PBEsol gives diffusion of Co along the fcc Rh Σ5 (310)[001] symmetric tilt GB (remark: the same calculation in r2SCAN missed its lab check) an energy of the substitutional Co above the most stable state of Co there of 0.00 eV, an energy of the pair of substitutional Co and a vacancy on Rh sites above the most stable state of Co there of 1.46 eV and an energy of the Co interstitial or interstitialcy above the most stable state of Co there of 0.52 eV.

r²SCAN+rVV10//rev-vdW-DF2 gives the reaction Ir(MeCp)(cod)* → Ir(MeCp)* + cod* on Ir(111) precovered with 1.2 (MeCp) per nm² (1.61 nm² cell, cod: 1,5-cyclooctadiene) (remark: the same calculation in rev-vdW-DF2 missed its lab check on clean surfaces' barriers; a lower path, on which other bonds change too, may exist; DFT didn't follow the whole path; it binds differently on the clean surface; the clean surface's value is doubtful) an energy of the transition state less that on the clean surface, both relative to the gas of 0.63 eV.

r²SCAN predicts that a Zn atom (bonded to 4 O and 1 H; to 5 O without the defect; 1.78 Å from the defect) at an O vacancy holding two H (charge +2; as one H on metal and a hydroxyl; the missing O was bonded to 2 Ga and 2 Zn; nearest metals Ga at 1.7 Å, Ga at 2.3 Å, Zn at 2.4 Å, Zn at 2.5 Å and Ga at 3.5 Å) in amorphous ternary oxide containing gallium and zinc in a mole ratio of 2 to 1 (remark: not checked against measurements; a learned potential made the glass; without the cell's charged background, about 0.2 eV higher per unit of positive charge; with the core hole its sign may differ) has an initial-state Zn 1s binding-energy shift (relative to its element's mean in the defect-free film) of 0.58 eV and an initial-state Zn 1s binding-energy shift (relative to the same atom without the defect) of 0.46 eV.

r²SCAN+rVV10//rev-vdW-DF2 gives the reaction Si3H8* → SiH3SiHSiH3* + H* on Ni-terminated δ-Ni2Si(100) (axes b < a < c) precovered with 5.7 Cl per nm² (in-plane cell area 1.05 nm²) (remark: the same calculation in rev-vdW-DF2 missed its lab check on clean surfaces' barriers) a reverse activation barrier from the separately adsorbed products of 0.82 eV, an energy of the transition state relative to the gas-phase reactant of -1.60 eV and an energy of the transition state less that on the clean surface, both relative to the gas of 1.83 eV.

r²SCAN ΔSCF on r²SCAN+rVV10 geometries predicts that an O atom (in C10H10O3Y; bonded to O and C; one of 2 alike) of the adsorbed product of the step O-Y(C5H5)2* + O3 → O-Y(C5H5)(C5H5O3)* (earlier: YCp3 binds at O-H and loses Cp as CpH) on α-cristobalite SiO2(101) with 4.9 single silanols per nm² (coverage 0.61 per nm²) (remark: its lab check passed, but had no case like this; the product may have lower forms; less sure, as electrons probably drifted into a level that the hole pulls down) has a core-level O 1s binding energy (from the vacuum level of the adsorbate-free surface, calibrated to one measured line) of 538.80 eV, a core-level O 1s binding-energy shift (relative to the substrate's own line) of 0.83 eV and a final-state (screening) part of the O 1s shift (relative to the substrate's own line) of -0.63 eV.

PBEsol on HSE06 geometries gives Co_Zr in baddeleyite (zirconia) (charge -2, spin 3/2, about C1 symmetry, nucleus: O with 3 Zr at 2.11 to 2.21 Å and 1 Co at 2.23 Å, 2.23 Å from the atom with the most spin) an isotropic ¹⁷O hyperfine coupling a of -10.6 MHz, an axial ¹⁷O hyperfine coupling b (A∥ = a + 2b) of -2.56 MHz, a quadrupole coupling eQVzz/h of ¹⁷O of -0.86 MHz and a net spin on the atom (in its Voronoi cell) of 0.039 electrons.

r²SCAN predicts that O vacancy with 2 added F atoms near the amorphous HfO2/amorphous In3GaZn2O8 interface (at a depth of 0.5 Å in amorphous In3GaZn2O8 from interface 1) (remark: one site in one model; a lower structure may be missing; not checked against measurements) has a binding energy (positive if bound) relative to 2 separate atoms of interstitial F 5.4 Å into the amorphous In3GaZn2O8 (Fermi level at the VBM of amorphous In3GaZn2O8) of 4.74 eV.

r²SCAN gives a single interstitial K atom in a-Ru80P20 (initially placed in the largest voids and relaxed, averaged over sites) (remark: a learned potential made the glass) a Bader charge of K (at the easiest hop's saddle) of 0.60 e, a Bader volume of K (at the easiest hop's saddle) of 13.6 Å³, a magnetic moment of K (at the easiest hop's saddle) of 0 μB and a distance from K to its nearest atom (at the easiest hop's saddle) of 2.66 Å.

r²SCAN ΔSCF on r²SCAN+rVV10 geometries predicts that a surface Ru atom (bonded to 3 H and 9 Ru, and to Si of the adsorbate; 0.3 Å above the adsorbate-free surface's top heavy atom; one of 2 alike) beside reacted SiH2(NHtBu)2 (turned into C8H23N2Si (with H from the slab, on Ru)) on H/Ru(0001) (1 ML, fcc hollow) (adsorption density 0.63 nm⁻²) (remark: its lab check passed, but had no case like this; other products may be lower) has a core-level Ru 3d5/2 binding energy (from the Fermi level, calibrated to one measured line) of 280.01 eV, a core-level Ru 3d5/2 binding-energy shift (relative to the substrate's own line) of 0.02 eV, an initial-state part of the Ru 3d5/2 shift (relative to the substrate's own line) of -0.11 eV and a final-state (screening) part of the Ru 3d5/2 shift (relative to the substrate's own line) of 0.13 eV.

r²SCAN predicts that a freestanding 1.48-nm-thick (0001)-oriented thin film of VSi2 (vanadium disilicide) [P6_222, #180] (7-atomic-layer-thick film) (remark: magnetic here, unlike the bulk, perhaps spuriously) has a largest atomic magnetic moment of 1.39 μB, a lowest atomic magnetic moment (negative if opposed to the largest) of -0.02 μB and a net sum of the atomic magnetic moments (per 21-atom cell) of 3.58 μB.

r²SCAN predicts that Ge_Zn-H complex near the a-HfO2/a-InGaZn4O7 interface (at a depth of 1.7 Å in amorphous InGaZn4O7 from interface 1) (remark: one site in one model; not checked against measurements) has a binding energy (positive if bound) relative to interstitial H 5.8 Å into the amorphous InGaZn4O7 (Fermi level at the VBM of amorphous InGaZn4O7) of 0.46 eV and a binding energy (positive if bound) relative to interstitial H 5.8 Å into the amorphous InGaZn4O7 (Fermi level at the CBM of amorphous InGaZn4O7) of 0.46 eV.

r²SCAN+rVV10 predicts that an F atom (bonded to Ge of the surface; F-surface Ge 1.76 Å) of reacted SF4 (split into F2S (on Ge) and 2 × F (on Ge)) on clean Ge(100)-p(2×2) with buckled dimers (adsorption density 0.78 nm⁻²) (remark: other products may be lower) has a height above the adsorbate-free surface's top heavy atom of 1.2 Å.

RPBE//r²SCAN+rVV10 gives the reaction Sn* + 4 F* + 3 NH3(g) → Sn vacancy + SnF(NH2)3(g) + 3 HF(g) at a top Sn atom (originally bonded to 6 F) on SnF4(001) facet (surface area of 1.65 nm² per cell) (remark: r2SCAN+rVV10 missed its lab check on which materials etch) an overall reaction energy per atom removed of 2.94 eV.

DD-r²SCAN predicts that a nearest-neighbor Te_Si–C_Si pair in diamond cubic silicon [Fd-3m, #227] (spin-polarized, total moment 1 μB at charge state +1 and 0 μB at charge state 0) has a mass-weighted displacement ΔQ between the charge states (+1/0) of 0.87 amu^½ Å and a largest displacement of an atom between the charge states (+1/0) of 0.08 Å.

r²SCAN on HSE06 geometries gives Mo on Al's site in alpha-Al2O3 [R-3c] (charge +2, spin 1/2, about C1 symmetry, nucleus: Al with 6 O at 1.84 to 1.96 Å, 3.32 Å from the atom with the most spin) (remark: the isotropic part lacks core polarization) an isotropic ²⁷Al hyperfine coupling a of 17.5 MHz and an axial ²⁷Al hyperfine coupling b (A∥ = a + 2b) of 1.61 MHz.

optB86b-vdW on r²SCAN geometries gives solute In atoms in CoSi2 (cobalt disilicide) [Fm-3m, #225] (chemical potentials bounded by the elemental phases or spontaneous vacancy formation, competing compounds not considered) (remark: the same calculation in r2SCAN missed its lab check; may not be converged with the cell's size; this route is in doubt) an equilibrium activation energy of diffusion by Si vacancies, from its most stable site (Co-rich) of 2.53 eV and an equilibrium activation energy of diffusion by Si vacancies, from its most stable site (Si-rich) of 3.20 eV.